Simulation summary

Task: estimate the HISS result for a Sc_{Hf} center in polar orthorhombic HfO2 (#29) (net spin 1 μB at charge 0 and 0 μB at charge -1) (remark: the same atoms are lower as another defect; such values missed their lab check).
Answer: Franck–Condon shift dFC in charge state 0, from the geometry of charge state -1 1.36 eV, Huang–Rhys factor on the q = 0 potential energy surface, starting from the q = -1 structure 39, ħω_eff, charge state q = 0, along the 0/-1 configuration coordinate 30 meV, Franck–Condon shift dFC in charge state -1, from the geometry of charge state 0 1.44 eV, Huang–Rhys factor on the q = -1 potential energy surface, starting from the q = 0 structure 39 and ħω_eff, charge state q = -1, along the 0/-1 configuration coordinate 32 meV

Q: What does DD-PBE0 on r2SCAN geometries give for interstitial Au in amorphous La2O3 (mean over cells' lowest sites) (remark: not checked against measurements; a learned potential made the glass)?
A: The transition level (-1/+1) above Ev is 3.09 eV.

Task: estimate the r2SCAN on r2SCAN+rVV10 geometries result for one H2O molecule in SnO2 (amorphous) (at one cell's lowest site, centred 2.3 Å from the nearest atom of the undisturbed glass, closest contact H to O 1.38 Å) (remark: not checked against measurements; a learned potential made the glass; for the intact gas, which may also react with the glass).
Answer: insertion energy (from the gas phase, negative when bound) -1.03 eV

Q: What does HSE06-D3(BJ)//r2SCAN+rVV10 give for the etch step (*Ge)(*Si)(*SiH)GeH + H2O2(g) → (*Si)(*SiH)GeH(OH) + *Ge(OH) (H2O2 breaking the Ge-Ge back bond) on H/Si0.5Ge0.5(100)-(2×1) at a coverage of one H on each dimer atom (at the Ge that starts bonded to H at 1.54, Si at 2.40, Si at 2.46 and Ge at 2.44 Å, whose 2.44 Å bond breaks, 1.22 nm² cell) (remark: its k-points omit Γ, so the gap may be too wide; one random arrangement of the alloy)?
A: The calculated HOMO–LUMO gap of the thin slab before the step, including surface states is 2.07 eV, the energy of the highest occupied state of the initial slab, referenced to vacuum is -5.26 eV, the vacuum-referenced lowest unoccupied eigenvalue of the slab prior to the step is -3.19 eV, the calculated E_LUMO − E_HOMO of the reacted thin slab (surface states counted, any gas product removed) is 2.17 eV, the vacuum-aligned highest occupied level of the product slab, free of gaseous products is -5.04 eV and the lowest unoccupied energy level of the slab relative to vacuum after the reaction step and removal of any gaseous product is -2.87 eV.

Q: What does DLPNO-CCSD(T)/CBS//B3LYP-D4 plus ωB97M-V/SMD solvation give for the OH⁻-induced splitting of the Si–N bond of the water-solvated silicon nitride cluster SiF3-N(SiH3)2 (no further explicit waters, etchant at 1 mol/L, associative path) (remark: this method missed its lab check; with so few waters the separated reactants lie too high, so the etchant seems too reactive)?
A: The Gibbs free energy of the reactant complex relative to the separated reactants at 25 °C is 17.2 kJ mol⁻¹, the Gibbs free energy of the intermediate (adduct) relative to the separated reactants at 25 °C is -129.0 kJ mol⁻¹, the Gibbs energy of the Si–N cleavage/H-transfer transition state TS2 at 25 °C relative to the reactants at infinite separation is -34.3 kJ mol⁻¹ and the Gibbs free energy of the product complex relative to the separated reactants at 25 °C is -110.4 kJ mol⁻¹.

Q: What does PBEsol give for the band of the rock of CH2 bonded to C and N (mixed with the rock of CH2 bonded to two C; the highest in wavenumber of 4 such; one mode per cell) at the reacting site after the step O-H* + SiMe3(NC4H8) → O-SiMe2(NC4H8)* + CH4 on α-cristobalite SiO2(101) with 4.9 single silanols per nm² (1.6 nm² cell) (remark: such values missed their lab check in r2SCAN+rVV10; the product may have lower forms)?
A: The harmonic frequency is 1061 cm⁻¹.

Task: estimate the DD-PBE0 on HSE06 geometries result for a nearest-neighbor F_{i}–Zn_{In} pair in c-In2O3 (charge -1, spin 1/2, on the In site with 6 O at a mean 2.18 Å, about C1 symmetry, nucleus: In with 6 O at 2.13 to 2.27 Å, 2.27 Å from the atom with the most spin).
Answer: CQ(¹¹⁵In) 94.0 MHz and spin density integrated over the atom's Voronoi cell -0.004 electrons

Q: What does r2SCAN ΔSCF give for a Zn atom (neighbours O at 1.90, 1.94 and 2.07 Å; H at 1.74 Å; nearest metal Ga at 3.18 Å; 1.74 Å from the defect) at an O vacancy holding one H (charge +1; as H on metal; the missing O was bonded to 1 In, 1 Ga and 1 Zn; nearest metals Zn at 1.8 Å, In at 2.0 Å, Ga at 2.5 Å, Ga at 3.3 Å and In at 3.7 Å) in a-InGaZnO4 (cooling rate 3 K/ps) (remark: not checked against measurements; a learned potential made the glass; without the cell's charged background, about 0.2 eV higher per unit of positive charge)?
A: The ΔEB(Zn 2p) with respect to the pristine-film Zn average is 0.52 eV.